{"formula": "MgMnCu4Zn2", "sg": "P4/mmm", "case": "under biaxial strain of -1.5% in the (100) plane", "xc": "DFT (r2SCAN)", "c [Å]": 5.986, "mass per unit volume [g/cm³]": 7.447, "average nearest-neighbour interatomic distance [Å]": 2.528, "minimum first-shell coordination distance d_min of Mn [Å]": 2.522, "maximum distance from Mn to its first-shell neighbors [Å]": 2.553}
{"formula": "TiP-type HfAs", "sg": "P63/mmc", "xc": "OFR2", "atomic volume [Å³/atom]": 19}
{"formula": "SrNiGe2", "sg": "Cmcm", "xc": "DFT (PBEsol)", "atomic volume [Å³/atom]": 19}
{"formula": "MgPd6Ga", "sg": "P4/mmm", "xc": "hybrid DFT (HSE06)", "remark": "without LO-TO splitting", "highest phonon wavenumber at q = 0 (without LO–TO splitting) [cm⁻¹]": 248}
{"formula": "Ba3Sb2P", "sg": "P-62m", "xc": "DFT (r2SCAN)", "atomic volume [Å³/atom]": 40}
{"formula": "PrNi5", "sg": "P6/mmm", "case": "(0001)-plane biaxial strain: +2.4%, cell clamped out of plane", "xc": "PBEsol+SOC", "remark": "doubtful: the cells may differ in a second way, such as a distortion that only some of them made, so their differences needn't come from the stated change", "electronic DOS in a window of about ±0.2 eV centered on the Fermi energy [states/eV per atom]": 2.138}
{"formula": "Mo3Pt5", "sg": "Pmm2", "case": "+3.6% strain along the [100] axis, no transverse cell relaxation", "xc": "DFT (PBEsol)", "electronic DOS in a window of about ±0.2 eV centered on the Fermi energy [states/eV per atom]": 0.908, "strain-induced change in total energy [meV per atom]": 23.30, "stress along the uniaxial loading direction (positive for tension) [GPa]": 13.19}
{"formula": "Ta2Re4W", "sg": "C2/m", "xc": "vdW-DF2", "electronic DOS in a window of about ±0.2 eV centered on the Fermi energy [states/eV per atom]": 0.757}